Computed values

Calculations on triclinic AgCrVO4 (P1) with r²SCAN+U yield a ΔH_f of -1.9 eV/atom.
Calculations on CaNi5N4 (P4/m) with DFT (r2SCAN) yield a ΔH_f of 0.1 eV/atom.
With DFT (r2SCAN), we obtain for cubic TaNb7Mn16Sn8 (F-43m) a bulk modulus B_0 of 101 GPa.
With derived from DFT (r²SCAN), we obtain for orthorhombic Cs2XeF6 (Cmce) a r2SCAN mean-field band gap underlying one-shot GW of 1.63 eV.
With DFT (r2SCAN), we obtain for orthorhombic copper selenophosphate (Pmn2_1) a ΔH_f of -0.2 eV/atom.
Calculations on monoclinic AlGeBi (P2/m) with r²SCAN+rVV10 yield a ρ_calc of 6.53 g/cm³, a cohesive energy (E_coh) of 3.40 eV/atom and a total DOS at the Fermi energy of 0.07 per eV per atom.
Calculations on cubic Cd3ZnTe4(310) surface (P-43m) with r²SCAN+rVV10 (remark: perhaps lowered by a distortion) yield a specific surface energy of 0.5 J/m2.
Calculations on hexagonal Mn3Pd (P6_3/mmc) with DFT (r2SCAN) yield a ΔH_f of -0.2 eV/atom.
With DFT (r2SCAN), we obtain for ZrGe5 (Cmcm) (no spin) a ΔH_f of -0.2 eV/atom.
Calculations on orthorhombic HoMgPS (Pnma) (spin-unpolarized) with r²SCAN+rVV10 yield an average volume per atom of 23 Å3/atom.
With DFT (r2SCAN), we obtain for hexagonal rhodium monoboride (P6_3/mmc) an ε_d of occupied Rh states of -3.88 eV.
Calculations on orthorhombic beryllium bromide(210) surface (Pbcm) with r²SCAN+rVV10 yield a specific surface energy of 0.2 J/m2.
Calculations on triclinic PdB (P1) with DFT (r2SCAN) yield a decomposition energy (negative if stable) of 73 meV atom⁻¹, a cohesive energy (E_coh) of 5.28 eV/atom and a total DOS at the Fermi energy of 0.24 per eV per atom.
With r²SCAN+U, we obtain for monoclinic LaTi3O6 (Cc) a shear elastic modulus of 41 GPa and an E of 110 GPa.
With r²SCAN+rVV10, we obtain for triclinic Cu2AgP2 (P-1) a ρ_calc of 6.43 g/cm³, a decomposition energy (negative if stable) of 75 meV atom⁻¹, a cohesive energy (E_coh) of 3.74 eV/atom and a total DOS at the Fermi energy of 0.19 per eV per atom.
Calculations on triclinic Bi2CuCoO6 (P-1) with r²SCAN+U+rVV10 yield a ΔH_f of -1.1 eV/atom.
Calculations on monoclinic Li2CrNbV2O8 (C2/c) with DFT (r2SCAN) yield an average volume per atom of 11 Å3/atom.
With r²SCAN+rVV10, we obtain for monoclinic FeGeS2 (P2_1/m) a ρ_calc of 3.81 g/cm³, a decomposition energy (negative if stable) of 119 meV atom⁻¹ and a cohesive energy (E_coh) of 4.10 eV/atom.
Calculations on rhombohedral Be5B12(0001) surface (R3m) with DFT (r2SCAN) yield a specific surface energy of 1.7 J/m2.
With DFT (r2SCAN), we obtain for trigonal CoInSn2 (P-3m1) (remark: the magnetic order is undecided) a maximum local magnetic moment of 0.43 μ_B, a J_s of 0.00 T, a modulus of the electron spin polarization P(E_F) of 0.00 % and a magnetic energy difference ΔE = E_other − E_FM (lowest-energy other order) of -2 meV per magnetic atom.
Calculations on LaGeO2(PO4) (P-1) with r²SCAN+rVV10 yield a ΔH_f of -2.8 eV/atom.
With r²SCAN+D4, we obtain for LaTaN2S (P4mm) a calculated E_g (direct) of 1.10 eV.
With DFT (r2SCAN), we obtain for the (210) surface of Cs4SiTe4 (P-43m) a specific surface energy of 0.1 J/m2.
With DFT (r2SCAN), we obtain for triclinic Ca2Y2O5 (P-1) an average volume per atom of 15 Å3/atom.